{"formula": "Hg2SiSe3S", "sg": "P1", "xc": "hybrid DFT (HSE06)", "remark": "doubtful: it includes the strain energy of another functional's geometry", "mixing enthalpy with respect to I-4 Hg2SiS4 and I-4 Hg2SiSe4 [meV/atom]": 1.860}